Simulation summary

compound; space group; case; functional; result; measured
wurtzite cadmium telluride; P6₃mc, #186; -; LDA; Debye temperature derived from elastic moduli 166.2 K; CdTe (zinc blende, F-43m): Debye temperature 163 K (from elastic constants)
LaAlS₃; I4̄m2, #119; constrained to the LaAlSe₃ lattice; PBE+D3(BJ); compression modulus 37 GPa; -